First-principles data

TASK gives interstitial H near the interface of SiO2 on relaxed Si0.25Ge0.75(001) (1.2 Å into the amorphous SiO2 from interface 2, bonded to 1 Ge at charge +1, bonded to 1 Si at charge -1) (remark: one site in one model; a metastable level in HSE06; its rebonding leaves an atom further out short of a bond; its depth differs with its charge; the same calculation in HSE06 missed its lab check) a 0/-1 trap level above the Si0.25Ge0.75 valence band edge of 0.03 eV.